{"compound": "Ti adatom defect in free-standing monolayer WSe2 (2H phase)", "method": "HSE", "remark": "the same atoms are lower as another defect; such sites, shapes and spins missed their lab check", "vertical height of Ti above the outermost atomic layer of the monolayer, charge state +1 [Å]": 1.76, "net atomic charge of Ti from Bader analysis, charge state +1 [e]": 0.99, "total spin moment, charge state 0 [μ_B]": 4, "nearest-neighbour Ti–Se distance in charge state 0 [Å]": 2.55, "vertical height of Ti above the outermost atomic layer of the monolayer, charge state 0 [Å]": 1.69, "net atomic charge of Ti from Bader analysis, charge state 0 [e]": 0.80}
{"compound": "an adatom of Ti on free-standing monolayer 2H-MoTe2", "method": "HSE", "remark": "the same atoms are lower as another defect; such sites, shapes and spins missed their lab check", "vertical height of Ti above the outermost atomic layer of the monolayer, charge state -1 [Å]": 1.61, "net atomic charge of Ti from Bader analysis, charge state -1 [e]": 0.96}